* amorphous SiO2 with 4.1 OH per nm², reaction O-H* + Mo(cht)(CO)3 → O-Mo(CO)3(cht·H)* (Mo(cht)(CO)3 = tricarbonyl(cycloheptatriene)molybdenum) at a full inhibitor layer of bis(dimethylamino)dimethylsilane (bound by SiMe2(NMe2)2 + H* → SiC4H12N* + C2H7N; 2.1 per nm²), 1.45 nm² cell: r2SCAN+rVV10 (remark: one patch of a glass that a learned potential made; the slab has a lower form) Bader net atomic charge of the reacting O at the saddle point -1.45 e, Bader net atomic charge of the reacting H at the saddle point 0.42 e, Bader net atomic charge of the reacting Mo at the saddle point 1.48 e, Bader net atomic charge of the reacting C at the saddle point -0.14 e